We ran binary-encounter-Bethe (BEB) theory on G0W0 levels//ωB97X-D3(BJ) on gaseous Al(acac)3 (name: tris(acetylacetonato)aluminium) (remark: not checked against measurements) and found that its electron-impact total ionization cross section (TICS) at 70 eV is 51.3 Å², its electron-impact total ionization cross section (TICS) at 100 eV is 50.6 Å², its electron-impact total ionization cross section (TICS) at 200 eV is 40.9 Å², its electron-impact total ionization cross section (TICS) at 500 eV is 24.4 Å² and its electron-impact total ionization cross section (TICS) at 1000 eV is 14.9 Å².

When gaseous YO(OH) (name: hydroxooxoyttrium) is calculated with binary-encounter-Bethe (BEB) theory on G0W0 levels//ωB97X-D3(BJ) (remark: not checked against measurements), the electron-impact total ionization cross section (TICS) at 70 eV is 9.93 Å², the electron-impact total ionization cross section (TICS) at 100 eV is 9.79 Å², the electron-impact total ionization cross section (TICS) at 200 eV is 8.00 Å², the electron-impact total ionization cross section (TICS) at 500 eV is 4.82 Å² and the electron-impact total ionization cross section (TICS) at 1000 eV is 2.95 Å².

We ran binary-encounter-Bethe (BEB) theory on G0W0 levels//ωB97X-D3(BJ) on gaseous AlH(SMe) (name: hydrido(methanethiolato)aluminium) (remark: not checked against measurements) and found that its electron-impact total ionization cross section (TICS) at 70 eV is 11.3 Å², its electron-impact total ionization cross section (TICS) at 100 eV is 10.4 Å², its electron-impact total ionization cross section (TICS) at 200 eV is 7.66 Å², its electron-impact total ionization cross section (TICS) at 500 eV is 4.24 Å² and its electron-impact total ionization cross section (TICS) at 1000 eV is 2.51 Å².

We ran binary-encounter-Bethe (BEB) theory on G0W0 levels//ωB97X-D3(BJ) on gaseous InMe(NH2)2 (name: diamido(methyl)indium) (remark: not checked against measurements) and found that its electron-impact total ionization cross section (TICS) at 70 eV is 13.7 Å², its electron-impact total ionization cross section (TICS) at 100 eV is 13.4 Å², its electron-impact total ionization cross section (TICS) at 200 eV is 10.9 Å², its electron-impact total ionization cross section (TICS) at 500 eV is 6.61 Å² and its electron-impact total ionization cross section (TICS) at 1000 eV is 4.07 Å².

When gaseous SiH3(NiPr2) (name: (diisopropylamino)silane (DIPAS)) is calculated with binary-encounter-Bethe (BEB) theory on G0W0 levels//ωB97X-D3(BJ) (remark: not checked against measurements), the electron-impact total ionization cross section (TICS) at 70 eV is 24.4 Å², the electron-impact total ionization cross section (TICS) at 100 eV is 23.5 Å², the electron-impact total ionization cross section (TICS) at 200 eV is 18.3 Å², the electron-impact total ionization cross section (TICS) at 500 eV is 10.6 Å² and the electron-impact total ionization cross section (TICS) at 1000 eV is 6.39 Å².

We ran binary-encounter-Bethe (BEB) theory on G0W0 levels//ωB97X-D3(BJ) on gaseous MoOCl(NH2) (name: amidochlorooxomolybdenum) (remark: not checked against measurements; a ground state's spin is unsure) and found that its electron-impact total ionization cross section (TICS) at 70 eV is 12.8 Å², its electron-impact total ionization cross section (TICS) at 100 eV is 12.6 Å², its electron-impact total ionization cross section (TICS) at 200 eV is 10.1 Å², its electron-impact total ionization cross section (TICS) at 500 eV is 6.05 Å² and its electron-impact total ionization cross section (TICS) at 1000 eV is 3.69 Å².

We ran binary-encounter-Bethe (BEB) theory on Hartree-Fock orbitals with an ωB97M-V threshold on gaseous WCl5(NMe3) (name: pentachloro(trimethylamine)tungsten) (remark: not checked against measurements; its ionization threshold is unsure) and found that its electron-impact total ionization cross section (TICS) at 70 eV is 28.8 Å², its electron-impact total ionization cross section (TICS) at 100 eV is 28.1 Å², its electron-impact total ionization cross section (TICS) at 200 eV is 22.2 Å², its electron-impact total ionization cross section (TICS) at 500 eV is 13.0 Å² and its electron-impact total ionization cross section (TICS) at 1000 eV is 7.83 Å².

When gaseous CuCl(PMe3) (name: chloro(trimethylphosphine)copper) is calculated with binary-encounter-Bethe (BEB) theory on G0W0 levels//ωB97X-D3(BJ) (remark: not checked against measurements), the electron-impact total ionization cross section (TICS) at 70 eV is 19.5 Å², the electron-impact total ionization cross section (TICS) at 100 eV is 19.3 Å², the electron-impact total ionization cross section (TICS) at 200 eV is 16.1 Å², the electron-impact total ionization cross section (TICS) at 500 eV is 10.1 Å² and the electron-impact total ionization cross section (TICS) at 1000 eV is 6.29 Å².

When gaseous As(SMe)3 (name: tris(methanethiolato)arsine) is calculated with binary-encounter-Bethe (BEB) theory on G0W0 levels//ωB97X-D3(BJ) (remark: not checked against measurements), the electron-impact total ionization cross section (TICS) at 70 eV is 26.3 Å², the electron-impact total ionization cross section (TICS) at 100 eV is 24.6 Å², the electron-impact total ionization cross section (TICS) at 200 eV is 18.5 Å², the electron-impact total ionization cross section (TICS) at 500 eV is 10.3 Å² and the electron-impact total ionization cross section (TICS) at 1000 eV is 6.15 Å².

When gaseous TaCl4(acac) (name: (acetylacetonato)tetrachlorotantalum) is calculated with binary-encounter-Bethe (BEB) theory on G0W0 levels//ωB97X-D3(BJ) (remark: not checked against measurements), the electron-impact total ionization cross section (TICS) at 70 eV is 33.5 Å², the electron-impact total ionization cross section (TICS) at 100 eV is 32.5 Å², the electron-impact total ionization cross section (TICS) at 200 eV is 25.8 Å², the electron-impact total ionization cross section (TICS) at 500 eV is 15.1 Å² and the electron-impact total ionization cross section (TICS) at 1000 eV is 9.14 Å².

We ran binary-encounter-Bethe (BEB) theory on G0W0 levels//ωB97X-D3(BJ) on gaseous SnCl2(NEtMe) (name: dichloro(ethylmethylamido)tin) (remark: not checked against measurements) and found that its electron-impact total ionization cross section (TICS) at 70 eV is 22.6 Å², its electron-impact total ionization cross section (TICS) at 100 eV is 21.5 Å², its electron-impact total ionization cross section (TICS) at 200 eV is 16.5 Å², its electron-impact total ionization cross section (TICS) at 500 eV is 9.41 Å² and its electron-impact total ionization cross section (TICS) at 1000 eV is 5.63 Å².